Simulation summary

Task: estimate the v2-sregTM result for Hf4AlC2Te (space group P-6m2, hexagonal).
Answer: N(E) within ~0.2 eV of E_F 0.200 states/eV per atom

Task: estimate the r2SCAN result for BaCuAs (space group P213, cubic).
Answer: unit cell dimension a 6.702 Å

Task: estimate the PBEsol result for the (11-20) surface of BaSrPd2P2 (space group P-3m1, trigonal) (8.3-Å-thick slab).
Answer: N(E) within ~0.2 eV of E_F 0.746 states/eV per atom

Q: What does PBEsol give for SrCo2Ga5 (space group Immm, orthorhombic)?
A: The elastic Debye temperature θ_D is 320.6 K.

Task: estimate the HSE06 result for the (010) surface of MgTi5N6 (space group C2/m, monoclinic) (4.5-Å-thick slab) (remark: doubtful: it includes the strain energy of another functional's geometry).
Answer: surface energy per unit area 3.62 J/m²

Task: estimate the PBEsol result for L10 PtMn (remark: doubtful: the run may have ended in a false, metastable or unconverged electronic or spin state).
Answer: N(E) within ~0.4 eV of E_F 0.654 states/eV per atom and max. atomic spin moment m_s 3.494 μB
Experimentally, PtMn (P4/mmm) has an ordered moment of 4.3 μB (for Mn, neutron diffraction).

Q: What does HSE06 give for the (001) surface of Sc5Sb4Se (space group Immm) (10.1 Å film)?
A: The N(E) within ~0.2 eV of E_F is 0.278 states/eV per atom.

Q: What does HSE06 give for the (100) surface of Hf4TiC5 (space group I4/m, tetragonal) (14.4-Å-thick slab)?
A: The vacuum work function is 3.86 eV.

Q: What does HSE06 give for a Si atom occupying a Sb lattice site (Si_Sb) (3-fold site) in BaSb3 (space group C2/m, monoclinic) (1 in every 24 substituted)?
A: The substitution energy E_sub is 0.75 eV.

Q: What does SCAN+rVV10 give for La6InAu11Ag3Ga9 (space group C222, orthorhombic)?
A: The N(E) within ~0.4 eV of E_F is 0.497 states/eV per atom.

Q: What does PBEsol give for CsLiSeO4 (space group F-43m, cubic)?
A: The Voigt-Reuss-Hill Poisson ratio ν_VRH is 0.327, the v_L (polycrystal) is 3.950 km/s, the transverse wave speed c_T in a polycrystalline solid is 2.004 km/s and the elastic Debye temperature θ_D is 249.3 K.

Q: What does PBEsol+DMFT give for an Y atom occupying a Ru lattice site (Y_Ru) in orthorhombic ruthenium diboride (1 in every 8 substituted)?
A: The max. long-lived d moment (PM state) is 0.097 μB and the maximum instantaneous local moment of a d shell is 1.525 μB.

Q: What does PET-OMat-S (machine-learned potential) give for neutral Si on the Pt site (Si_Pt) in EuPt2Si2 (space group Fmmm, orthorhombic) (relative to the pure elements, supercell of 30 atoms)?
A: The formation energy E_f is 1.63 eV.

Task: estimate the r2SCAN result for KNaBeGeCl6 (space group R3, rhombohedral).
Answer: calculated E_g 4.59 eV

Q: What does LDA give for Se substituting for Cl in a sheet of CaZnAsCl (1 in 8)?
A: The calculated largest gap near E_F is 0.731 eV and the calculated gap between the highest occupied and lowest unoccupied levels is 0.000 eV.

Q: What does r2SCAN give for As substituting for Se (site 5 of 6) in MgCdSe2 (space group P3m1) (1 in 24)?
A: The unit cell dimension a is 4.276 Å, the unit-cell parameter c is 20.97 Å, the average bond length at the dopant site (4 nearest neighbors) is 2.618 Å and the relative change in mean atomic volume is 0.275 %.